Calculated properties

orthorhombic hafnium(IV) oxide [Pca21], defect pair of Zr replacing Hf and Ti replacing Hf, charge -1, spin 1/2, about C1 symmetry, nucleus: O with 3 Hf at 2.09 to 2.20 Å and 1 Ti at 2.18 Å, 2.18 Å from the atom with the most spin | r2SCAN on HSE06 geometries (remark: the electron may be partly the host's own; in a test radical the isotropic part was over 25% off the all-electron value) | isotropic ¹⁷O hyperfine coupling a: -0.01 MHz | axial ¹⁷O hyperfine coupling b (A∥ = a + 2b): -2.27 MHz